Computed values

crystal  space group  case  theory  result
HfZrTa2Ge2  No. 107  tantalum-site niobium (Nb(Ta)), on 1 of 10 sublattice sites  r²SCAN+SOC  density of states within about 0.4 eV of the Fermi level 0.454 states/eV per atom
Heusler TiCo2Al  -  titanium-site rhenium (Re(Ti)), on 1 of 8 sublattice sites  r2SCAN meta-GGA  density of states within about 0.4 eV of the Fermi level 0.328 states/eV per atom; spin polarisation near the Fermi level 81.53 %; net spin moment of the cell 11 μB; largest spin moment on one atom 1.080 μB
TiVAs  No. 129  (100)-oriented surface, t_film = 5.3 Å  r2SCAN meta-GGA  surface energy 2.12 J/m²
In2SSeTe  No. 8  2D sheet, 1 ML  rev-vdW-DF2  density of states within about 0.2 eV of the Fermi level 0.135 states/eV per atom